First-principles data

We ran DFT-PBE on a film with its surfaces parallel to the (11-20) planes of VSe (about 7 Å thick) (remark: not the ground state) and found that its mean density of states in a window of roughly ±0.4 eV centred on E_F is 1.030 states/eV per atom, its near-E_F spin polarization is 43.44 % and its maximum atom-resolved spin moment is 1.967 μB.
When a neutral Si vacancy in AlNbCSi (R3m) (28-atom cell, from the pure elements) is calculated with PET-OMAD-S (machine-learned potential), the energy of formation is 1.75 eV.
We ran DFT-r2SCAN on Zn substituting for Sb (5-fold site) in a sheet of Sb2STe2 (1 in 12) (remark: doubtful) and found that its work function φ is 5.47 eV.
When a 2D form of BiSb3SeTe5 (Cm) (1 layer) is calculated with PBEsol+D3(BJ), the ionization energy is 4.88 eV.
We ran DFT (LDA) on a neutral N-site vacancy (V_N) in Mg2SnSiN4 (I-4) (32-atom cell, from the pure elements) (remark: doubtful: it includes the strain energy of another functional's geometry) and found that its energy of formation is 4.04 eV.
When a 2D form of WPBr (R3m) (3 layers) is calculated with PBE+D3(BJ) (remark: doubtful), the work function φ is 5.61 eV.
We ran DFT-PBE on B32 LiZn (111) (3.6 Å film) and found that its surface energy is 0.56 J m⁻².
We ran rev-vdW-DF2 on Co4CuSi7 (P-43m) and found that its mean density of states in a window of roughly ±0.4 eV centred on E_F is 0.481 states/eV per atom.
When a film with its surfaces parallel to the (110) planes of GaAs (about 10 Å thick, with Sb for the outermost As) is calculated with rev-vdW-DF2, the ionization energy is 4.56 eV.
When ThOS (100) (P4/nmm) (3.9 Å film) is calculated with DFT-PBEsol, the surface energy is 0.73 J m⁻².
When AgCuSn (100) (I4/mmm) (4.1 Å film) is calculated with PET-OMat-S (machine-learned potential), the surface energy is 0.71 J m⁻².
When the (101) surface of TlGaTe2 (I4/mcm) (7.9 Å film) is calculated with DFT (LDA), the ionization energy is 4.95 eV.